DFT results

Q: What does DFT-PBEsol give for triclinic Cd₈PS₅Te₂ (P1) (close pair)?
A: The pairwise interaction energy ΔE_int (positive = repulsive) is -0.153 eV.

Task: estimate the PET-OMat-S (machine-learned potential) result for Nb2Si25C27 (I-4m2) (middle pair).
Answer: pairwise interaction energy ΔE_int (positive = repulsive) 0.022 eV

Task: estimate the r²SCAN+SOC result for Ca9Ag18Cd2Ga16 (C2/m) (far pair) (remark: doubtful: it includes the strain energy of another functional's geometry).
Answer: pairwise interaction energy ΔE_int (positive = repulsive) -0.025 eV

Q: What does DFT-r2SCAN give for orthorhombic Ta₈CaPd₇ (Amm2) (far pair)?
A: The pairwise interaction energy ΔE_int (positive = repulsive) is -0.577 eV.

Q: What does HSEsol give for GdTi7C8 (P4/mmm) (far pair) (remark: doubtful: it includes the strain energy of another functional's geometry)?
A: The pairwise interaction energy ΔE_int (positive = repulsive) is 0.034 eV.

Task: estimate the MS-PBEl result for monoclinic Ge₇SbSi₁₆ (Pm) (middle pair) (remark: doubtful: it includes the strain energy of another functional's geometry).
Answer: pairwise interaction energy ΔE_int (positive = repulsive) 0.072 eV

Task: estimate the DFT-r2SCAN result for orthorhombic ordered Ge₁.₅Si₁₅.₅Ga (Fmm2) (far pair) (remark: doubtful).
Answer: pairwise interaction energy ΔE_int (positive = repulsive) 0.061 eV

Q: What does BEEF-vdW give for monoclinic Ca₃Mn₆S₂I₁₆ (C2/m) (close pair) (remark: doubtful: it includes the strain energy of another functional's geometry)?
A: The pairwise interaction energy ΔE_int (positive = repulsive) is -0.684 eV.

Task: estimate the DFT-HSE06 result for orthorhombic Mo₁₀B₅C (Cmme) (middle pair) (remark: doubtful: it includes the strain energy of another functional's geometry).
Answer: pairwise interaction energy ΔE_int (positive = repulsive) 0.047 eV

Task: estimate the optB86b-vdW result for rhombohedral Fe₅AgGe₂ (R3m) (close pair) (remark: doubtful: it includes the strain energy of another functional's geometry).
Answer: pairwise interaction energy ΔE_int (positive = repulsive) -0.182 eV

Task: estimate the DFT-PBEsol result for monoclinic CsK₁₁Ga₁₂H₁₂ (C2/m) (close pair).
Answer: pairwise interaction energy ΔE_int (positive = repulsive) -0.017 eV

Q: What does MACE-MPA-0 (machine-learned potential) give for triclinic Ba₄Te₂PS₇ (P1) (close pair) (remark: doubtful: the cells may differ in a second way, such as a distortion that only some of them made, so their differences needn't come from the stated change)?
A: The pairwise interaction energy ΔE_int (positive = repulsive) is -3.398 eV.